Compound; Space group; Functional; Lowest optical phonon at the zone centre (negative if imaginary) [cm⁻¹]
NiAs-type NbS; P63/mmc; PBEsol; 154.7